Q: What does PBE give for the (0001) surface of 4H-Ge (P63/mmc) (13.3 Å film, hydrogen-capped)?
A: The slab thickness between the outermost non-H nuclei is 10.70 angstrom and the minimum interatomic distance excluding H atoms is 2.477 angstrom.

Q: What does r2SCAN give for Ge2Si (C2/m) (+0.5% in-plane biaxial strain, (001)-oriented (pseudocubic {311}))?
A: The theoretical largest energy gap near the Fermi level is 0.741 eV and the theoretical energy separation between the highest filled and lowest empty states is 0.741 eV.

Task: estimate the PBE result for a N-on-S substitution in rock-salt barium sulfide (Fm-3m) (N doping level: 25%) (remark: doubtful).
Answer: maximum spin magnetic moment on a single atom 0.881 Bohr magnetons

Task: estimate the PBE+D3(BJ) result for a 2D sheet of BiSbSeTe2 (R3m) (2 ML) (remark: doubtful).
Answer: ionisation energy 4.9 eV

Q: What does LDA give for a 2D sheet of GeSSe (P3m1) (layer count 1) (remark: doubtful)?
A: The vacuum work function is 6.1 eV.

Task: estimate the PBE result for the (11-20) facet of Al2CS (P3m1) (5.2 Å thick film).
Answer: surface energy 1.2 J m-2

Task: estimate the LDA result for a neutral N vacancy (site 8 of 8) in GeSi5N8 (Pm) (28-atom cell).
Answer: mean radial displacement of the defect's first coordination shell (positive outward) -0.090 angstrom and greatest distance moved by any host atom 0.191 angstrom

Q: What does PBE give for the (010) facet of Pt2GeSi (P21/m) (7.4 Å thick film)?
A: The density of states within about 0.2 eV of the Fermi energy is 0.419 states/eV per atom.

Task: estimate the LDA result for a neutral Ti vacancy defect in TiSiO4 (titanium orthosilicate) (F-43m) (24-atom host supercell).
Answer: net spin magnetic moment per cell 4 Bohr magnetons and maximum spin magnetic moment on a single atom 0.648 Bohr magnetons

Task: estimate the r2SCAN result for a sheet of Ga2TeSe (remark: doubtful: it includes the strain energy of another functional's geometry).
Answer: mixing energy relative to isostructural GaSe and GaTe sheets 9.936 meV atom⁻¹

Q: What does LDA (VWN) give for a 2D sheet of CdCl2-type cobalt(II) chloride (4 ML)?
A: The maximum spin magnetic moment on a single atom is 2.468 Bohr magnetons.

Task: estimate the PBEsol result for the (010) facet of In3GaN4 (Cm) (8.6 Å thick film).
Answer: ⟨d_NN⟩ 2.015 angstrom, height difference between the highest and lowest nuclei in the film 7.281 angstrom and smallest interatomic separation 1.853 angstrom

Q: What does r2SCAN+rVV10 give for the (110) facet of rock-salt lead telluride (13.7 Å thick film)?
A: The theoretical direct gap E_g,dir is 1.013 eV.
Experiment gives bulk PbTe (rocksalt, Fm-3m) a smallest direct gap of 0.32 eV (300 K, direct).

Task: estimate the PBE result for BaSnGe2 (Cmcm) (remark: doubtful).
Answer: DOS at E_F 0.348 states/eV per atom

Task: estimate the PBE result for a neutral In vacancy in Al3InN4 (P-43m) (32-atom cell).
Answer: net spin magnetic moment per cell 3 Bohr magnetons and maximum spin magnetic moment on a single atom 0.470 Bohr magnetons

Q: What does PBEsol give for a neutral Mg vacancy in MgZn3O4 (Pmm2) (under -1% of biaxial strain in the (001) plane, 32-atom cell, from the pure elements)?
A: The formation energy is 8.1 eV.

Q: What does PET-OMat-S (machine-learned potential) give for a neutral interstitial H atom in Sc2In2AlN5 (R3m) (relative to the pure elements, supercell of 40 atoms)?
A: The formation energy is 1.1 eV.

Task: estimate the MACE-MPA-0 (machine-learned potential) result for the (100) facet of VWSi4 (C2/m) (11.8 Å thick film).
Answer: surface energy 1.9 J m-2

Q: What does PBE+D3(BJ) give for the (11-20) surface of InGaN2 (P3m1) (8.4 Å film)?
A: The CBM depth below vacuum is 4.4 eV.

Q: What does LDA give for a 2D sheet of PbO (lead(II) oxide) (Pmn21) (3 ML) (remark: doubtful: the k-points may have missed a band edge, or a crossing of bands)?
A: The electron effective mass m* is 0.26 mₑ.

Q: What does PET-OMAD-S (machine-learned potential) give for Hf3CN2 (I4/mmm)?
A: The elastic stiffness constant C44 is 134.6 GPa, the Hill-averaged Poisson ratio is 0.228, the polycrystalline longitudinal elastic wave velocity v_l is 5.894 km/s, the polycrystalline transverse sound velocity is 3.499 km/s and the θ_D from the mean sound velocity is 508.9 K.

Task: estimate the MACE-MPA-0 (machine-learned potential) result for InGa3PAs2Sb (Pmm2).
Answer: G_VRH 28.55 GPa, VRH-averaged elastic modulus E 73.55 GPa, frequency of the highest optical mode at Γ in the computed cell 324.5 1/cm, E_mix (ref. In4PAs2Sb and Ga4PAs2Sb, both Pmm2) 1.952 meV atom⁻¹, Hill-averaged Poisson ratio 0.288 and empirically estimated Vickers hardness 4.311 GPa

Q: What does PBE give for the (010) facet of Li2PdO2 (Immm) (3.8 Å thick film)?
A: The theoretical direct gap E_g,dir is 1.498 eV.

Task: estimate the PBEsol result for Li2Ga2AlGe (P1).
Answer: density of states within about 0.4 eV of the Fermi energy 0.254 states/eV per atom

Task: estimate the SevenNet-l3i5+D3(BJ) (machine-learned potential) result for PbCaZrTiO6 (I-4).
Answer: cell volume per atom 13 Å³ per atom

Task: estimate the PBEsol result for SrCu2O2 (I41/amd).
Answer: cell volume per atom 14 Å³ per atom

Q: What does PBEsol give for Ca4BiAs (I4mm)?
A: The unit-cell edge length a is 4.652 angstrom and the unit-cell edge length c is 16.30 angstrom.

Q: What does r2SCAN give for Sr6Si4Sb7Se (P1) (far pair)?
A: The defect–defect interaction energy (negative if attractive) is -0.022 eV.

Task: estimate the r2SCAN result for a C-on-N substitution (next to 4 Hf and 2 Zr) in HfZrN2 (P-1) (sublattice concentration 1/16) (remark: doubtful: it includes the strain energy of another functional's geometry).
Answer: substitution energy 1.2 eV

Q: What does HSEsol give for the (11-20) surface of Cd2HgSeTe2 (P3m1) (6.8 Å film)?
A: The CBM depth below vacuum is 3.9 eV.

Task: estimate the PBEsol result for Co2NiSi6 (P-3m1) (remark: doubtful: it includes the strain energy of another functional's geometry).
Answer: formation energy per atom -0.5 eV per atom

Task: estimate the PBE result for the (010) facet of W2Si3Ge (Amm2) (4.6 Å thick film).
Answer: vacuum work function 4.6 eV